According to HSE06@PBE, a sheet of ZrMo2O8 in P-3m1 (1 layer) has a calculated band gap of 5.11 eV.
At the PBEsol level, Ta$_3$Hf$_2$C$_5$ in Cm shows an energy of formation of -0.22 eV/atom.
According to r²SCAN, Sb$_8$S$_6$Te$_5$Se in Pm has a mean electron mass of 0.29 m_e.
According to LDA, PbBr2 in R-3m (remark: doubtful: it includes the strain energy of another functional's geometry) has an energy of formation of -1.11 eV/atom. As measured, PbBr2 (orthorhombic, Pnma) has a formation enthalpy of -278.7 kJ/mol (298 K).
At the PET-OMat-S (machine-learned potential) level, tantalum substituting for zirconium (TaZr) in HfZr$_2$N$_3$ in P-3m1 (substitution level 1/8) shows a substitution energy of 1.79 eV.
According to PBEsol, silicon substituting for gallium (SiGa) in GaAl$_3$PAs$_3$ in R3m (substitution level 1/4) (remark: doubtful: it includes the strain energy of another functional's geometry) has a substitution energy of 1.27 eV.
According to r²SCAN, Pb$_4$Sn$_3$S$_2$Se$_5$ in C2 has a calculated gap between filled and empty levels of 0.000 eV.
At the PBEsol level, the neutral tantalum self-interstitial (Ta$_{\mathrm{i}}$) in GaTa$_4$Se$_8$ in F-43m (26-atom cell, chemical potentials of the pure elements) shows a defect formation energy of 2.11 eV.
According to PBE0@PBE, a (010) slab of alumotantite (aluminum orthotantalate) (t$_{film}$ = 5.7 Å) has an ionization energy of 9.14 eV.
According to PBE, TiCu$_6$Ga in P4/mmm has a lattice constant a of 3.851 Å and a lattice constant c of 6.957 Å.
At the PBEsol level, Al$_2$NP in R-3m shows a density of states within about 0.4 eV of the Fermi level of 0.196 states/eV per atom.
At the PBE level, AgAl(11-20) in R-3m (t$_{film}$ = 4.4 Å) shows a work function of 4.46 eV.
According to PBEsol, ZrWTe$_8$(110) in P422 (t$_{film}$ = 18.3 Å) has a work function of 4.03 eV.
At the PBEsol level, In$_2$GaP$_3$(100) in Imm2 (t$_{film}$ = 4.0 Å) shows an electron affinity of 3.70 eV.
At the SevenNet-0 (machine-learned potential) level, EuLuV$_2$Se$_8$ in I-4m2 shows a highest zone-centre vibration of the computed cell of 342.3 cm⁻¹ and an energy of mixing from EuVSe4 and LuVSe4 in the I41/amd structure of 4.923 meV/atom.
At the r²SCAN+D3(BJ) level, a freestanding sheet of Ga$_2$TeSe in P6$_3$mc (1L) (remark: doubtful) shows an ionization energy of 5.35 eV.
According to PBE, Mg$_3$Ru$_2$(001) in P4$_1$32 (t$_{film}$ = 7.0 Å) has a surface energy of 1.39 J/m2.
According to RPBE, tetragonal platinous sulfide(101) (t$_{film}$ = 18.3 Å) has a calculated smallest direct gap of 0.382 eV. In the lab, bulk PtS (tetragonal, B17, P42/mmc) shows an optical gap of 0.8 eV (polycrystal).
At the MACE-MPA-0+D3(BJ) (machine-learned potential) level, Mg4ZnO5 in C2/m shows an energy of formation of -2.68 eV/atom.
At the PBE level, tin monocarbide in P6$_3$mc shows a calculated band gap of 0.92 eV.
According to PBEsol, Nb$_2$CO$_2$Se(100) in P2$_1$ (t$_{film}$ = 16.3 Å) has a surface energy of 0.42 J/m2.
According to PBE, a neutral oxygen vacancy (VO) in zinc monoxide in P4$_2$/mnm (32 atoms per supercell) has a mean outward shift of the defect site's first shell of neighbours of -0.175 Å and a largest shift of a host atom of 0.217 Å.
According to PBEsol, titanium substituting for molybdenum (TiMo) in MoRu$_2$Co in P4/mmm (25% Ti substitution) has a density of states within about 0.4 eV of the Fermi level of 0.938 states/eV per atom.
At the PBE level, Mg$_5$Zn$_2$O$_7$(001) in C2/m (t$_{film}$ = 13.2 Å) shows a calculated band gap of 2.00 eV.
According to PBE, Ga substituting for Sn in CdSnPBi in R3m (1 in 7) has a density of states within about 0.4 eV of the Fermi level of 0.155 states/eV per atom.
According to PET-OMat-S (machine-learned potential), a freestanding sheet of InAlSe$_2$ has an energy of formation of -0.59 eV/atom.
At the PBE level, Na$_3$LiNb$_4$O$_{12}$ in R3 (remark: doubtful: it includes the strain energy of another functional's geometry) shows an energy of formation of -2.52 eV/atom.
According to r²SCAN, a neutral arsenic vacancy (VAs) (site 2 of 4) in Ga$_2$Al$_5$As$_7$ in P1 (28-atom cell, chemical potentials of the pure elements) (remark: doubtful: it includes the strain energy of another functional's geometry) has a defect formation energy of 4.47 eV.
According to vdW-DF-C09, Li$_3$Al$_2$GaO$_6$(010) in C2/m (t$_{film}$ = 8.5 Å) has an ionization energy of 6.13 eV.
At the LDA level, hafnium zirconate(001) in P2$_1$/c (t$_{film}$ = 8.0 Å) shows an ionization energy of 6.66 eV.
According to PBE, the (010) surface of Ba2LaNbO6 in C2/m (9.1 Å film) has an ionization energy of 4.73 eV.
At the PBE level, Cu3AgO2 in R-3m shows a transverse speed of sound in a polycrystal of 1.257 km/s and an elastic Debye temperature of 173.4 K.